Calculated properties

Q: What does DFT (PBEsol) give for the (11-20) face of trigonal HfWC (hafnium tungsten carbide) (P3m1, No. 156) (6.2 Å film)?
A: The D(E) averaged from about 0.2 eV below to about 0.2 eV above E$_F$ is 0.640 states/eV per atom.

Q: What does r2SCAN meta-GGA give for the (0001) face of hexagonal intermetallic Ag$_3$Cd (P6$_3$/mmc, No. 194) (4.8 Å film) (remark: doubtful)?
A: The D(E) averaged from about 0.2 eV below to about 0.2 eV above E$_F$ is 0.401 states/eV per atom.

Q: What does r2SCAN meta-GGA give for the (010) face of monoclinic VCo$_2$NiSi$_2$ (vanadium cobalt nickel silicide) (P2$_1$/m, No. 11) (7.1 Å film)?
A: The D(E) averaged from about 0.2 eV below to about 0.2 eV above E$_F$ is 0.723 states/eV per atom.

In experiments on CoFe (CuZn type, Pm-3m), the ordered moment is 3 μB (for Fe, ordered state).
Task: estimate the DFT (PBEsol) result for rhombohedral intermetallic CoFe (R-3m, No. 166).
Answer: D(E) averaged from about 0.2 eV below to about 0.2 eV above E$_F$ 1.332 states/eV per atom, average band velocity magnitude at E$_F$ 2.679 10⁵ m/s, near-E$_F$ spin polarization -23.65 % and maximum local spin moment 2.277 μB

Task: estimate the revPBE+D3(BJ) result for the (0001) surface of Mg3Au (P63/mmc) (4.2 Å film).
Answer: D(E) averaged from about 0.2 eV below to about 0.2 eV above E$_F$ 0.411 states/eV per atom

Task: estimate the DFT (PBEsol) result for the (110) face of tetragonal Sc$_2$YN$_3$ (scandium yttrium nitride) (I4/mmm, No. 139) (9.3 Å film).
Answer: D(E) averaged from about 0.2 eV below to about 0.2 eV above E$_F$ 0.016 states/eV per atom

Q: What does r2SCAN meta-GGA give for the (110) face of tetragonal NbW$_2$CrP$_2$ (niobium tungsten chromium phosphide) (P4mm, No. 99) (4.5 Å film) (remark: doubtful)?
A: The D(E) averaged from about 0.2 eV below to about 0.2 eV above E$_F$ is 0.541 states/eV per atom.

Q: What does DFT (PBEsol) give for the (001) surface of B20 MnSi (P213) (4.5 Å film)?
A: The D(E) averaged from about 0.2 eV below to about 0.2 eV above E$_F$ is 0.636 states/eV per atom, the near-E$_F$ spin polarization is -22.93 % and the maximum local spin moment is 2.617 μB.

Q: What does DFT-LDA give for the (110) surface of NiCuAl2 (P4/mmm) (8.2 Å film) (remark: doubtful)?
A: The D(E) averaged from about 0.2 eV below to about 0.2 eV above E$_F$ is 0.355 states/eV per atom.

Task: estimate the DFT-LDA result for Sr2AgO4 (I4/mmm) (remark: doubtful).
Answer: D(E) averaged from about 0.2 eV below to about 0.2 eV above E$_F$ 0.171 states/eV per atom

Task: estimate the DFT (PBE) result for LiAgTa2Te6 (C2/m) (remark: doubtful).
Answer: D(E) averaged from about 0.2 eV below to about 0.2 eV above E$_F$ 0.150 states/eV per atom

Task: estimate the DFT (PBEsol) result for the (100) surface of FeB-type TiSi (Pnma) (9.8 Å film).
Answer: D(E) averaged from about 0.2 eV below to about 0.2 eV above E$_F$ 0.584 states/eV per atom

Q: What does DFT (PBEsol) give for the (110) face of cubic intermetallic LiAg$_2$Ga (Fm-3m, No. 225) (4.5 Å film) (remark: doubtful)?
A: The D(E) averaged from about 0.2 eV below to about 0.2 eV above E$_F$ is 0.368 states/eV per atom.

Q: What does DFT-LDA give for a (001) surface slab of NbB (niobium boride) (about 8 Å thick, with Ta for the outermost Nb)?
A: The D(E) averaged from about 0.2 eV below to about 0.2 eV above E$_F$ is 0.252 states/eV per atom.

Q: What does DFT (PBEsol) give for the (11-20) face of rhombohedral NiGe (nickel germanide) (R-3m, No. 166) (9.8 Å film)?
A: The D(E) averaged from about 0.2 eV below to about 0.2 eV above E$_F$ is 0.584 states/eV per atom.

Task: estimate the DFT (PBE) result for Ta2W3 (Fmmm).
Answer: D(E) averaged from about 0.2 eV below to about 0.2 eV above E$_F$ 0.563 states/eV per atom